Computed values

At the r2SCAN level, the N_O defect in a-Ga-Zn-O (Ga/Zn = 1/5) (charge +1, as N bonded to an O, with O bonded to Zn at 1.89 Å, Zn at 1.89 Å, and N bonded to Zn at 1.92 Å, Zn at 1.93 Å, Zn at 1.96 Å) (remark: a learned potential made the glass; the holes would rather be in the valence band) shows a O-N bond length of 1.507 Å, a highest harmonic wavenumber of the defect's atoms, with the host held of 811 cm-1, a Bader charge of that O of -0.90 e and a Bader charge of that N of -0.84 e.
At the DD-RSH-CAM level, Rh on Sn's site in rutile SnO2 (space group P42/mnm) (remark: less sure for a partly filled d or f shell; the host's gap may be too wide) shows a transition level above valence band (+1/0) of 1.53 eV, a transition level below conduction band (+1/0) of 2.61 eV, a transition level above valence band (0/-1) of 2.82 eV and a transition level below conduction band (0/-1) of 1.32 eV.